Calculated properties

crystal & symmetry & theory & avg. NN distance at the Ga site (5 neighbors) [Å] \\
\hline
monoclinic Sr₂ZnCd₃Ga₂Si₂ & No. 5 & r2SCAN & 2.663 \\
monoclinic In₂GaBi₃ & No. 8 & PBEsol & 2.984 \\